Relaxed structures from a DFT study of interstitial H in amorphous In-Ti oxide (In:Ti = 5:1)

They can include metastable forms and reference structures, such as a clean host or a free molecule. Learned potentials proposed many of the starting structures, and made any amorphous part.

A periodic cell (HIn50O95Ti10, charge +1), relaxed in r2SCAN:
156
Lattice="12.5954 0 0 0 12.5954 0 0 0 12.5954" pbc="T T T"
O 9.899 0.124 0.195
In 4.439 11.038 0.201
In 1.301 9.398 0.253
In 10.06 10.545 0.286
In 7.713 0.078 0.405
O 7.933 10.556 0.423
O 5.605 0.318 0.541
O 12.453 1.054 0.496
In 1.489 2.339 0.486
O 3.54 2.264 0.609
O 7.794 7.294 0.553
O 0.726 7.409 0.595
In 11.086 7.441 0.634
O 2.232 11.341 0.552
In 4.552 7.242 0.67
O 7.946 3.166 0.907
O 10.463 5.412 0.878
In 7.93 5.267 1.082
In 4.928 3.592 1.346
O 5.71 5.496 1.529
O 2.869 8.527 1.637
O 9.889 8.759 1.758
In 7.639 8.979 1.78
In 11.154 0.657 2.05
O 0.672 5.603 2.164
O 4.844 10.942 2.241
In 11.572 4.262 2.255
O 5.725 8.107 2.277
O 0.577 9.624 2.331
O 0.856 3.144 2.394
O 10.488 11.278 2.442
O 7.825 0.51 2.53
Ti 1.317 7.467 2.522
In 5.231 0.414 2.637
In 1.725 11.449 2.603
O 10.375 2.484 2.718
O 2.981 6.336 2.808
In 8.05 2.639 2.91
O 5.878 2.522 2.973
O 3.441 3.554 2.982
Ti 2.096 4.767 3.027
O 7.857 5.103 3.134
O 3.035 0.475 3.158
In 4.131 9.284 3.244
O 12.109 7.452 3.34
O 0.27 0.246 3.356
In 11.239 9.406 3.362
In 6.092 6.422 3.525
O 7.698 9.927 3.634
In 8.875 11.727 3.706
In 1.628 1.883 3.874
O 10.988 4.703 4.214
O 2.666 10.553 4.285
O 1.918 7.955 4.366
O 5.343 0.335 4.717
In 4.775 3.15 4.715
O 7.684 7.347 4.664
O 10.52 0.472 4.803
O 1.673 5.069 4.799
O 5.006 5.265 4.829
O 8.496 3.197 4.908
In 8.901 5.446 4.867
O 4.705 8.197 4.898
O 12.411 10.63 4.9
In 10.659 2.677 4.991
O 9.905 9.353 5.032
In 12.165 6.28 5.236
In 3.355 6.504 5.202
Ti 8.051 9.004 5.285
In 3.367 12.415 5.312
Ti 12.314 12.416 5.286
O 0.103 2.315 5.365
O 2.998 2.273 5.436
Ti 1.269 9.382 5.362
O 8.346 11.658 5.638
O 1.41 0.031 5.992
O 10.232 6.41 6.064
O 12.501 8.279 6.068
In 6.411 12.009 6.235
O 6.604 9.829 6.433
In 1.468 3.606 6.49
O 5.609 2.87 6.607
O 2.264 9.701 6.778
In 7.666 2.992 6.949
O 7.753 5.209 6.909
In 4.559 9.09 6.882
O 4.464 11.547 6.905
In 9.568 0.156 6.951
O 9.844 2.369 6.975
O 0.106 5.151 6.961
In 10.789 9.093 7.016
O 3.473 7.258 7.111
O 11.685 12.435 7.137
O 8.664 8.32 7.16
O 7.502 0.855 7.382
O 3.046 4.715 7.412
In 9.412 6.322 7.947
O 9.596 10.719 7.926
In 0.762 0.628 8.108
O 2.045 2.279 8.096
Ti 6.561 6.1 8.145
In 4.25 3.107 8.165
O 5.945 7.838 8.216
In 7.681 9.707 8.385
Ti 2.677 6.313 8.474
O 10.922 7.595 8.607
O 1.285 7.537 8.724
In 12.337 6.022 8.808
In 1.64 9.627 8.792
O 12.031 9.985 8.761
O 5.586 4.824 8.878
O 4.002 9.656 8.931
O 2.085 11.831 8.919
In 10.191 2.685 8.992
O 6.667 11.514 9.009
In 4.303 11.757 8.987
O 5.254 1.25 9.232
O 7.926 2.686 9.156
O 10.504 4.83 9.152
O 9.812 0.457 9.252
Ti 7.069 0.757 9.284
O 12.198 2.079 9.447
O 7.865 6.442 9.376
Ti 10.741 11.402 9.401
O 1.453 5.144 9.706
O 3.708 6.708 9.87
In 1.423 3.079 10.018
O 3.595 3.326 10.173
In 5.039 8.351 10.204
In 11.274 8.655 10.38
O 7.305 8.938 10.412
O 12.179 12.11 10.445
O 9.91 10.433 10.657
In 4.687 5.023 10.879
O 1.611 9.827 10.873
O 3.987 12.106 11.029
O 7.457 0.946 11.097
O 12.008 6.488 11.054
H 7.514 9.642 11.059
In 1.684 11.944 11.063
O 1.961 1.396 11.196
O 10.029 2.873 11.189
In 7.786 3.067 11.339
In 10.562 4.926 11.344
Ti 7.917 7.046 11.268
In 11.241 1.144 11.379
In 4.346 1.629 11.368
O 5.921 6.716 11.383
O 9.665 7.603 11.392
O 8.383 5.155 11.562
O 5.714 3.377 11.844
In 1.329 5.816 11.837
O 0.515 3.872 11.984
O 4.685 9.094 12.121
O 11.727 9.356 12.34
O 3.327 5.659 12.461

A periodic cell (HIn50O95Ti10, charge +1), relaxed in HSE06:
156
Lattice="12.5954 0 0 0 12.5954 0 0 0 12.5954" pbc="T T T"
O 9.927 0.106 0.186
In 1.274 9.402 0.238
In 4.411 11.016 0.185
In 10.077 10.543 0.279
In 7.723 0.05 0.413
O 12.442 1.138 0.542
In 1.546 2.328 0.549
O 7.789 7.29 0.535
O 7.968 10.543 0.455
O 2.199 11.346 0.544
O 5.631 0.251 0.583
O 3.6 2.206 0.65
O 0.709 7.413 0.595
In 11.088 7.416 0.607
In 4.558 7.251 0.657
O 7.888 3.186 0.932
O 10.479 5.389 0.875
In 7.934 5.276 1.092
In 5.011 3.564 1.334
O 5.725 5.5 1.509
O 2.852 8.517 1.61
O 9.911 8.732 1.742
In 7.663 8.956 1.779
In 11.124 0.652 2.051
O 0.699 5.578 2.133
O 4.704 10.945 2.229
In 11.6 4.26 2.273
O 5.722 8.107 2.275
O 0.55 9.64 2.299
O 10.49 11.261 2.449
O 7.961 0.52 2.499
O 0.913 3.133 2.472
Ti 1.318 7.448 2.507
In 5.098 0.422 2.617
In 1.692 11.453 2.585
O 10.399 2.491 2.728
O 2.932 6.365 2.815
In 8.055 2.607 2.914
O 3.54 3.705 2.905
O 5.876 2.477 3.01
Ti 2.1 4.752 3.048
O 7.856 5.135 3.139
O 2.974 0.485 3.194
In 4.088 9.264 3.22
O 12.13 7.436 3.347
In 11.239 9.377 3.345
O 0.231 0.229 3.363
In 6.102 6.423 3.5
O 7.71 9.889 3.641
In 8.867 11.682 3.692
In 1.562 1.835 3.996
O 10.988 4.705 4.213
O 2.608 10.523 4.257
O 1.9 7.985 4.352
O 5.296 0.188 4.673
In 4.76 3.242 4.697
O 7.67 7.338 4.693
O 10.56 0.472 4.823
O 1.67 5.127 4.797
O 5.002 5.339 4.833
O 8.502 3.194 4.899
In 8.896 5.422 4.87
O 4.679 8.264 4.908
O 12.396 10.616 4.918
In 10.656 2.681 4.999
O 9.9 9.332 5.023
In 12.151 6.287 5.241
In 3.339 6.562 5.178
Ti 8.063 8.97 5.295
In 3.361 12.247 5.289
Ti 12.286 12.383 5.275
O 0.075 2.392 5.437
O 2.963 2.48 5.395
Ti 1.241 9.368 5.379
O 8.354 11.739 5.616
O 1.435 0.123 5.891
O 10.216 6.38 6.063
O 12.48 8.278 6.079
In 6.415 12.006 6.215
In 1.483 3.69 6.498
O 6.65 9.834 6.459
O 5.603 2.882 6.581
O 2.187 9.776 6.787
O 7.76 5.178 6.923
In 4.596 9.057 6.899
O 4.486 11.526 6.92
In 9.585 0.163 6.967
O 9.825 2.36 6.983
In 7.657 2.966 6.955
O 0.142 5.228 6.98
In 10.788 9.097 7.019
O 3.351 7.319 7.08
O 11.737 12.438 7.127
O 8.683 8.337 7.175
O 7.479 0.839 7.4
O 3.068 4.757 7.453
In 9.417 6.316 7.942
O 9.636 10.739 7.909
In 0.815 0.672 8.029
O 2.046 2.329 8.09
In 4.251 3.128 8.152
Ti 6.572 6.045 8.159
O 5.899 7.729 8.163
In 7.746 9.772 8.381
Ti 2.658 6.338 8.468
O 10.92 7.588 8.606
In 12.339 6.03 8.841
O 1.273 7.556 8.803
In 1.619 9.634 8.805
O 12.019 9.989 8.796
O 5.622 4.768 8.9
O 4.035 9.649 8.915
O 2.08 11.863 8.912
In 10.206 2.668 8.999
O 6.691 11.521 9.045
In 4.306 11.745 8.993
O 10.506 4.82 9.143
O 9.857 0.447 9.224
O 5.256 1.237 9.236
O 7.934 2.653 9.168
Ti 7.053 0.76 9.296
O 7.88 6.427 9.37
Ti 10.775 11.411 9.431
O 12.217 2.07 9.472
O 1.453 5.15 9.714
O 3.743 6.692 9.811
In 1.435 3.08 10.044
O 3.602 3.314 10.164
In 5.045 8.332 10.179
In 11.212 8.646 10.368
O 7.306 8.919 10.355
O 12.155 12.095 10.527
O 9.893 10.431 10.634
In 4.679 5.017 10.867
O 1.656 9.86 10.878
H 7.49 9.617 11.007
O 3.997 12.11 11.029
O 7.458 0.937 11.113
O 11.988 6.444 11.081
In 1.682 11.961 11.051
O 1.978 1.397 11.232
O 10.033 2.879 11.191
Ti 7.896 7.019 11.25
In 10.502 4.944 11.326
O 5.936 6.709 11.346
In 11.278 1.177 11.411
In 4.319 1.631 11.358
In 7.777 3.045 11.351
O 9.645 7.56 11.371
O 8.354 5.139 11.569
O 5.705 3.367 11.831
In 1.326 5.809 11.853
O 0.644 3.847 12.014
O 4.717 9.086 12.098
O 11.706 9.331 12.302
O 3.339 5.725 12.406

A periodic cell (HIn50O95Ti10, charge +1), relaxed in r2SCAN:
156
Lattice="12.5954 0 0 0 12.5954 0 0 0 12.5954" pbc="T T T"
O 9.925 0.102 0.192
In 1.284 9.433 0.232
In 4.407 11.058 0.195
In 10.018 10.461 0.303
In 7.744 0.162 0.401
O 12.471 1.059 0.516
In 1.534 2.315 0.521
O 5.607 0.278 0.591
O 3.582 2.234 0.633
O 0.801 7.411 0.567
In 11.229 7.381 0.551
O 7.94 10.676 0.562
O 2.267 11.37 0.582
In 4.431 7.194 0.729
O 7.809 7.552 0.723
O 7.873 3.177 0.912
O 10.459 5.402 0.87
In 7.885 5.338 1.042
H 8.702 7.885 1.027
In 5.007 3.54 1.351
O 5.729 5.48 1.535
O 2.838 8.579 1.615
O 10.024 8.66 1.648
In 6.865 9.425 1.744
In 11.138 0.622 2.04
O 0.669 5.593 2.13
In 11.579 4.243 2.227
O 5.083 10.747 2.223
O 0.543 9.642 2.291
O 0.895 3.139 2.424
O 5.514 7.996 2.378
O 10.475 11.236 2.445
O 7.845 0.519 2.541
Ti 1.319 7.465 2.509
In 1.676 11.457 2.606
In 5.282 0.376 2.662
O 10.393 2.471 2.699
O 2.967 6.353 2.743
In 8.082 2.652 2.899
O 5.904 2.499 3.018
O 3.493 3.61 2.964
Ti 2.106 4.763 3.009
O 3.07 0.445 3.148
O 7.907 5.122 3.1
In 3.987 9.228 3.327
In 11.213 9.355 3.322
O 0.262 0.252 3.356
O 12.187 7.452 3.398
In 6.145 6.377 3.545
O 7.641 9.879 3.656
In 8.842 11.661 3.677
In 1.64 1.855 3.906
O 11.015 4.695 4.199
O 2.005 8.016 4.331
O 2.649 10.584 4.277
O 5.371 0.223 4.711
In 4.788 3.18 4.716
O 7.667 7.301 4.743
O 10.556 0.469 4.797
O 1.701 5.109 4.784
In 8.944 5.433 4.849
O 8.535 3.199 4.889
O 5.013 5.286 4.86
O 12.405 10.599 4.901
In 10.693 2.669 4.982
O 4.714 8.222 4.984
O 9.899 9.319 5.009
In 12.192 6.255 5.244
In 3.368 6.513 5.252
Ti 8.041 8.97 5.303
In 3.391 12.388 5.322
Ti 12.305 12.384 5.279
O 3.026 2.295 5.426
O 0.136 2.37 5.381
Ti 1.258 9.37 5.397
O 8.374 11.665 5.623
O 1.425 0.068 5.941
O 10.26 6.422 6.046
O 12.539 8.253 6.111
In 6.443 11.966 6.269
In 1.513 3.644 6.492
O 6.651 9.811 6.526
O 5.629 2.879 6.598
O 2.216 9.799 6.802
In 9.592 0.158 6.946
In 7.696 2.969 6.921
O 7.802 5.162 6.874
In 4.592 9.059 6.933
O 4.479 11.539 6.92
O 9.876 2.359 6.969
O 0.153 5.178 6.979
In 10.8 9.097 7.001
O 3.255 7.356 7.115
O 11.718 12.432 7.13
O 8.698 8.341 7.19
O 7.524 0.852 7.374
O 3.096 4.765 7.416
In 9.403 6.337 7.911
O 9.643 10.744 7.918
In 0.803 0.649 8.057
O 2.069 2.307 8.09
Ti 6.559 5.987 8.113
O 5.823 7.608 8.097
In 4.267 3.113 8.173
Ti 2.67 6.346 8.522
In 7.773 9.765 8.466
O 10.923 7.589 8.601
In 12.333 6.023 8.825
In 1.631 9.636 8.817
O 12.035 9.992 8.781
O 5.616 4.726 8.934
O 1.266 7.556 8.885
O 2.1 11.853 8.914
In 10.209 2.689 8.994
O 4.072 9.647 8.955
O 6.688 11.558 9.004
In 4.329 11.758 8.993
O 7.947 2.687 9.142
O 10.497 4.844 9.13
O 5.254 1.272 9.217
O 9.838 0.463 9.263
Ti 7.073 0.793 9.281
O 12.217 2.065 9.447
O 7.866 6.371 9.354
Ti 10.761 11.417 9.436
O 1.453 5.142 9.701
O 3.763 6.726 9.885
In 1.428 3.072 10.033
O 3.581 3.341 10.18
In 5.097 8.367 10.253
O 7.254 8.793 10.271
In 11.204 8.652 10.356
O 12.182 12.101 10.495
O 9.879 10.423 10.65
In 4.707 5.022 10.891
O 1.779 9.871 10.894
O 4.017 12.125 11.026
O 7.438 0.987 11.102
O 11.984 6.459 11.099
Ti 7.822 7.224 11.095
In 1.697 11.969 11.053
O 1.992 1.396 11.21
O 10.027 2.901 11.186
In 7.775 3.106 11.327
In 10.414 5.008 11.311
In 11.253 1.169 11.399
In 4.333 1.649 11.352
O 9.622 7.539 11.399
O 5.958 6.702 11.5
O 8.296 5.197 11.59
O 5.703 3.364 11.838
In 1.327 5.779 11.828
O 0.597 3.829 11.997
O 4.861 9.097 12.24
O 11.764 9.361 12.249
O 3.32 5.636 12.445

A periodic cell (HIn50O95Ti10, charge +1), relaxed in HSE06:
156
Lattice="12.5954 0 0 0 12.5954 0 0 0 12.5954" pbc="T T T"
O 9.94 0.079 0.191
In 1.263 9.426 0.222
In 4.391 11.041 0.191
In 10.026 10.453 0.311
In 7.744 0.123 0.406
O 12.452 1.138 0.546
In 11.226 7.363 0.547
O 5.621 0.224 0.633
O 3.617 2.211 0.642
In 1.567 2.321 0.554
O 0.785 7.404 0.574
O 7.952 10.651 0.597
O 2.256 11.359 0.582
In 4.417 7.196 0.734
O 7.803 7.551 0.719
O 7.804 3.199 0.939
O 10.503 5.38 0.861
In 7.868 5.35 1.04
H 8.691 7.886 1.003
In 5.08 3.509 1.336
O 5.734 5.48 1.515
O 2.814 8.567 1.606
O 10.038 8.652 1.635
In 6.857 9.428 1.782
In 11.117 0.624 2.039
O 0.691 5.576 2.139
In 11.607 4.239 2.248
O 5.052 10.713 2.212
O 0.518 9.657 2.266
O 5.508 7.986 2.377
O 7.938 0.526 2.515
O 0.952 3.131 2.477
Ti 1.317 7.444 2.503
O 10.472 11.233 2.462
In 1.64 11.458 2.592
In 5.194 0.374 2.661
O 10.407 2.477 2.707
O 2.937 6.372 2.739
In 8.086 2.626 2.902
O 3.581 3.732 2.893
Ti 2.125 4.752 3.03
O 5.9 2.457 3.051
O 7.907 5.148 3.097
O 3.037 0.434 3.178
In 3.958 9.214 3.302
In 11.208 9.339 3.309
O 0.24 0.244 3.351
O 12.189 7.445 3.395
In 6.153 6.371 3.523
O 7.636 9.871 3.685
In 8.83 11.635 3.671
In 1.602 1.814 3.995
O 11.012 4.694 4.2
O 2.603 10.549 4.244
O 1.977 8.021 4.328
O 5.334 0.094 4.684
In 4.779 3.254 4.699
O 10.602 0.479 4.815
O 1.72 5.154 4.784
In 8.935 5.409 4.848
O 7.658 7.297 4.755
O 8.539 3.194 4.883
O 5.011 5.345 4.861
O 12.4 10.599 4.903
In 10.692 2.672 4.992
O 4.684 8.281 4.986
O 9.888 9.313 5.004
In 12.172 6.266 5.24
In 3.361 6.563 5.239
Ti 8.056 8.937 5.318
In 3.384 12.232 5.309
Ti 12.29 12.368 5.269
O 0.116 2.43 5.424
O 2.992 2.482 5.386
Ti 1.224 9.356 5.403
O 8.386 11.769 5.606
O 1.455 0.146 5.857
O 10.239 6.393 6.041
O 12.5 8.263 6.109
In 6.452 11.964 6.259
In 1.52 3.711 6.489
O 6.696 9.823 6.54
O 5.622 2.893 6.578
O 2.123 9.854 6.804
In 7.687 2.942 6.929
O 7.81 5.13 6.889
In 4.647 9.029 6.947
O 4.499 11.517 6.937
In 9.612 0.163 6.975
O 9.858 2.348 6.98
O 0.17 5.237 6.979
In 10.788 9.101 7.011
O 3.217 7.398 7.1
O 11.768 12.434 7.115
O 8.712 8.347 7.196
O 7.5 0.84 7.403
O 3.104 4.802 7.449
In 9.416 6.324 7.91
O 9.662 10.752 7.918
In 0.844 0.683 8.004
O 5.831 7.535 8.025
O 2.066 2.347 8.077
Ti 6.572 5.946 8.115
In 4.263 3.135 8.156
Ti 2.674 6.369 8.509
In 7.802 9.792 8.475
O 10.923 7.583 8.601
In 12.342 6.034 8.837
In 1.602 9.643 8.822
O 12.018 9.991 8.815
O 5.634 4.697 8.938
O 1.275 7.568 8.906
O 4.112 9.634 8.942
O 2.098 11.875 8.911
In 10.222 2.677 9.003
O 6.701 11.561 9.043
In 4.334 11.74 9.003
O 10.511 4.834 9.129
O 9.888 0.45 9.243
O 5.251 1.262 9.227
O 7.954 2.657 9.157
Ti 7.05 0.79 9.299
O 7.882 6.353 9.345
O 12.232 2.062 9.463
Ti 10.786 11.411 9.468
O 1.458 5.155 9.699
O 3.799 6.723 9.834
In 1.434 3.079 10.041
O 3.583 3.337 10.164
O 7.246 8.767 10.232
In 5.098 8.359 10.26
In 11.161 8.636 10.359
O 9.873 10.421 10.647
O 12.167 12.089 10.556
In 4.704 5.022 10.876
O 1.777 9.893 10.893
In 1.697 11.98 11.043
O 4.021 12.127 11.03
O 7.442 0.979 11.121
O 11.975 6.44 11.1
Ti 7.812 7.205 11.064
O 1.994 1.398 11.23
O 10.031 2.898 11.187
In 4.303 1.659 11.335
In 7.772 3.092 11.338
In 10.399 5.009 11.306
In 11.272 1.183 11.42
O 9.602 7.512 11.386
O 5.978 6.692 11.466
O 8.296 5.179 11.601
O 5.696 3.36 11.816
In 1.324 5.786 11.822
O 0.681 3.827 12.007
O 4.826 9.081 12.226
O 11.748 9.336 12.232
O 3.324 5.698 12.386

A periodic cell (HIn50O95Ti10, charge +1), relaxed in r2SCAN:
156
Lattice="12.5954 0 0 0 12.5954 0 0 0 12.5954" pbc="T T T"
O 9.959 0.156 0.206
In 1.285 9.427 0.245
In 4.459 11.043 0.22
In 10.065 10.565 0.299
In 7.755 0.122 0.449
O 7.754 7.391 0.54
O 5.648 0.313 0.578
O 12.504 1.142 0.567
In 1.616 2.332 0.578
O 0.7 7.436 0.589
O 7.989 10.648 0.601
O 2.241 11.371 0.58
O 3.672 2.21 0.729
In 4.556 7.215 0.711
In 11.089 7.452 0.693
O 10.479 5.427 0.896
O 7.794 3.223 0.971
In 7.936 5.369 1.106
In 5.16 3.556 1.33
O 5.724 5.538 1.612
O 2.837 8.534 1.631
O 9.888 8.769 1.789
In 7.631 9.018 1.825
In 11.153 0.664 2.063
O 0.767 5.602 2.124
In 11.652 4.297 2.253
O 5.715 8.14 2.306
O 0.55 9.668 2.309
O 4.787 10.976 2.269
O 8.002 0.565 2.537
O 0.981 3.15 2.489
Ti 1.34 7.464 2.508
O 10.513 11.284 2.487
In 5.134 0.456 2.634
In 1.704 11.468 2.622
O 10.463 2.528 2.731
O 3.036 6.379 2.832
In 8.136 2.653 2.926
O 5.961 2.477 3.033
O 3.673 3.73 2.962
Ti 2.194 4.74 3.008
O 2.994 0.509 3.219
O 7.865 5.146 3.165
In 4.095 9.289 3.225
O 12.105 7.436 3.331
O 0.24 0.254 3.409
In 11.246 9.399 3.374
In 6.109 6.487 3.593
O 7.671 9.937 3.704
In 8.872 11.708 3.724
In 1.571 1.854 4.045
O 11.051 4.747 4.218
O 1.881 7.992 4.338
O 2.658 10.542 4.3
O 5.351 0.317 4.713
In 4.835 3.136 4.702
O 7.721 7.374 4.712
O 1.762 5.047 4.765
O 10.561 0.483 4.866
O 8.602 3.173 4.902
In 8.945 5.44 4.873
O 4.704 8.165 4.852
O 12.427 10.594 4.936
In 10.733 2.706 5.017
O 5.125 5.329 5.084
In 3.305 6.537 5.144
O 9.923 9.326 5.068
In 12.164 6.322 5.26
In 3.388 12.331 5.323
Ti 12.291 12.36 5.312
Ti 8.062 9.023 5.356
Ti 1.274 9.374 5.443
O 3.054 2.387 5.454
O 0.151 2.493 5.506
O 8.376 11.631 5.677
O 1.431 0.157 5.915
O 12.507 8.285 6.145
O 10.244 6.327 6.168
In 6.43 12.001 6.253
In 1.646 3.739 6.525
O 5.686 3.129 6.622
O 6.59 9.828 6.564
O 7.703 5.105 6.781
O 2.188 9.921 6.841
In 4.656 8.885 6.875
In 9.612 0.16 6.99
O 9.93 2.353 7.012
In 7.795 2.953 6.953
O 0.424 5.395 6.985
O 3.025 7.434 6.97
O 4.491 11.733 6.973
Ti 5.768 5.38 7.14
In 10.782 9.094 7.072
O 8.644 8.406 7.218
O 11.764 12.421 7.174
O 7.519 0.877 7.378
O 3.418 4.832 7.37
O 5.724 7.074 7.397
In 9.137 6.387 7.92
In 0.858 0.701 8.041
O 9.66 10.771 7.954
O 2.127 2.373 8.111
In 4.292 2.986 8.257
Ti 2.591 6.395 8.443
In 7.799 9.845 8.535
O 10.796 7.58 8.622
O 5.724 4.652 8.847
In 12.26 6.049 8.804
O 4.257 9.588 8.848
In 1.572 9.675 8.821
O 12.01 9.983 8.837
O 2.113 11.88 8.947
In 10.254 2.71 9.039
O 1.231 7.605 8.952
In 4.37 11.717 9.021
O 10.456 4.857 9.101
O 6.727 11.598 9.062
O 7.995 2.681 9.175
O 9.852 0.478 9.279
Ti 7.126 0.824 9.325
O 5.292 1.285 9.269
H 7.164 5.58 9.353
O 12.274 2.068 9.473
O 7.781 6.336 9.452
Ti 10.783 11.433 9.494
O 1.475 5.146 9.604
O 3.836 6.75 9.655
In 1.459 3.101 10.093
O 3.599 3.335 10.227
In 5.075 8.363 10.303
O 7.215 8.777 10.256
In 11.216 8.61 10.393
O 12.176 12.102 10.589
O 9.869 10.42 10.662
In 4.714 5.049 10.778
O 1.75 9.877 10.891
O 12.027 6.456 11.015
O 4.048 12.1 11.04
O 7.492 0.994 11.144
In 1.718 11.981 11.088
O 10.075 2.954 11.223
Ti 7.808 7.247 11.223
O 2.048 1.407 11.265
In 10.376 5.119 11.282
In 11.308 1.229 11.446
In 4.382 1.633 11.417
In 7.811 3.107 11.378
O 9.672 7.477 11.395
O 5.878 6.693 11.45
O 8.28 5.173 11.628
O 5.721 3.394 11.811
In 1.328 5.851 11.81
O 0.719 3.86 12.032
O 4.672 9.092 12.188
O 3.334 5.762 12.338
O 11.706 9.351 12.323

A periodic cell (HIn50O95Ti10, charge +1), relaxed in HSE06:
156
Lattice="12.5954 0 0 0 12.5954 0 0 0 12.5954" pbc="T T T"
O 9.974 0.135 0.208
In 1.264 9.416 0.243
In 4.423 11.034 0.203
In 10.08 10.561 0.313
In 7.755 0.09 0.444
O 7.757 7.395 0.529
O 5.659 0.261 0.607
O 12.48 1.212 0.57
In 1.625 2.346 0.571
O 0.694 7.423 0.604
O 8.013 10.632 0.617
O 2.2 11.362 0.568
O 3.683 2.203 0.717
In 4.545 7.222 0.711
In 11.095 7.441 0.717
O 10.547 5.418 0.879
O 7.73 3.243 1.007
In 7.867 5.38 1.11
In 5.191 3.529 1.332
O 5.7 5.537 1.609
O 2.822 8.524 1.635
O 9.902 8.764 1.796
In 7.649 9.005 1.828
In 11.152 0.668 2.06
O 0.759 5.617 2.188
O 4.671 10.965 2.244
In 11.66 4.298 2.275
O 5.717 8.143 2.299
O 0.548 9.665 2.306
O 8.073 0.567 2.508
O 1.011 3.162 2.489
Ti 1.332 7.466 2.522
O 10.515 11.288 2.502
In 5.079 0.432 2.624
In 1.71 11.454 2.622
O 10.476 2.53 2.735
O 3.014 6.396 2.837
In 8.126 2.624 2.93
O 3.698 3.776 2.919
Ti 2.204 4.747 3.016
O 5.942 2.438 3.065
O 2.975 0.501 3.227
O 7.846 5.21 3.168
In 4.073 9.276 3.221
O 12.098 7.453 3.348
O 0.243 0.246 3.398
In 11.246 9.407 3.38
In 6.1 6.512 3.6
O 7.692 9.926 3.704
In 8.866 11.7 3.72
In 1.564 1.848 4.048
O 11.033 4.75 4.224
O 2.639 10.525 4.314
O 1.86 7.991 4.356
O 5.345 0.151 4.657
In 4.809 3.195 4.683
O 7.703 7.394 4.742
O 1.824 5.032 4.77
O 4.703 8.161 4.837
O 10.594 0.496 4.873
O 8.6 3.171 4.887
In 8.924 5.418 4.873
O 12.424 10.603 4.933
In 10.734 2.705 5.017
O 5.122 5.348 5.083
In 3.292 6.555 5.142
O 9.914 9.332 5.077
In 12.114 6.347 5.261
In 3.385 12.294 5.324
Ti 12.296 12.363 5.299
O 3.052 2.423 5.421
Ti 8.074 9.02 5.359
O 0.152 2.521 5.486
Ti 1.249 9.379 5.454
O 8.381 11.702 5.666
O 1.435 0.179 5.889
O 12.471 8.303 6.143
O 10.201 6.33 6.155
In 6.431 12.014 6.257
In 1.641 3.751 6.515
O 5.679 3.132 6.606
O 6.602 9.852 6.556
O 7.706 5.072 6.785
O 0.39 5.395 6.948
In 4.751 8.798 6.881
O 2.106 9.924 6.863
In 9.629 0.165 7.003
O 9.918 2.351 7.013
In 7.793 2.933 6.959
O 3.081 7.434 6.978
O 4.498 11.91 7.02
Ti 5.782 5.345 7.133
In 10.763 9.101 7.085
O 8.636 8.425 7.236
O 11.786 12.431 7.154
O 7.512 0.875 7.406
O 3.412 4.832 7.382
O 5.792 7.027 7.385
In 9.133 6.395 7.917
In 0.874 0.702 8.023
O 9.662 10.783 7.966
O 2.124 2.379 8.095
In 4.288 2.984 8.248
Ti 2.62 6.396 8.443
O 10.797 7.571 8.613
In 7.801 9.868 8.553
O 5.726 4.647 8.835
In 12.272 6.051 8.785
O 4.387 9.589 8.81
In 1.507 9.675 8.833
O 1.259 7.597 8.921
O 11.976 9.97 8.871
In 10.265 2.712 9.041
In 4.367 11.7 9.03
O 2.094 11.871 8.956
O 10.479 4.851 9.107
O 6.748 11.615 9.1
O 8.007 2.666 9.187
O 9.891 0.472 9.282
Ti 7.115 0.837 9.344
O 5.308 1.311 9.301
H 7.161 5.576 9.339
O 12.285 2.068 9.473
O 7.817 6.288 9.469
Ti 10.778 11.426 9.522
O 1.485 5.15 9.571
O 3.862 6.757 9.635
In 1.463 3.106 10.081
O 3.6 3.341 10.211
O 7.238 8.742 10.243
In 5.093 8.361 10.31
In 11.171 8.583 10.402
O 12.161 12.096 10.616
O 9.865 10.417 10.672
In 4.716 5.048 10.773
O 1.747 9.879 10.893
O 12.04 6.459 10.986
O 4.045 12.108 11.035
In 1.703 11.984 11.084
O 7.504 1.001 11.163
O 10.079 2.956 11.22
Ti 7.806 7.225 11.219
O 2.046 1.407 11.262
In 10.378 5.127 11.279
In 11.3 1.23 11.449
In 4.36 1.648 11.399
In 7.814 3.104 11.391
O 5.896 6.683 11.436
O 9.666 7.434 11.391
O 8.29 5.156 11.662
O 5.717 3.397 11.806
In 1.33 5.87 11.783
O 0.789 3.88 12.014
O 4.668 9.088 12.176
O 3.332 5.821 12.289
O 11.688 9.323 12.319
